| Formula | Space group | Case | Functional | Remark | Formation energy [eV/atom] | observed |
|---|---|---|---|---|---|---|
| In2O3 | Pnma | - | PBE | - | -1.36 | In2O3 (Ia-3): formation enthalpy = -930.9 kJ/mol (298 K) |
| GaInSe4Tl2 | P2/m | - | PBE | doubtful: it includes the strain energy of another functional's geometry | -0.43 | - |
| La3Pt | P63/mmc | - | PBE | doubtful: it includes the strain energy of another functional's geometry | -0.30 | - |
| Ta3NbC4 | Pm-3m | - | AM05 | - | -0.68 | - |
| SSe3Ta2 | - | sheet | PBEsol | - | -0.86 | - |
| Au3Gd2In5 | P-4m2 | - | PBE+U | - | -0.31 | - |
| hafnium zirconate | R-3m | - | r2SCAN | - | -3.80 | - |
| CuS6Sr2W | Fm-3m | - | PBE | - | -0.82 | - |
| Ge2Si3 | R3m | - | PET-OMat-S (machine-learned potential) | - | 0.02 | - |
| MgZnO2 | R-3m | - | PBEsol | doubtful: it includes the strain energy of another functional's geometry | -2.05 | - |
| zinc germanium dinitride | P3m1 | - | PET-OMAD-S+D3(BJ) (machine-learned potential) | - | -0.20 | - |
| In2GaAlO6 | Cm | - | SevenNet-0 (machine-learned potential) | - | -1.93 | - |
| Al3NiRu | I4mm | - | PBE | - | -0.61 | - |
| AgLaO3 | R-3c | input structure in space group R3c | r2SCAN | - | -1.93 | - |
| Hf2Pt2SSe7 | P3m1 | - | LDA | doubtful: it includes the strain energy of another functional's geometry | -0.89 | - |
| O9RbTaV3 | Pmn21 | - | PBE+U | - | -2.70 | - |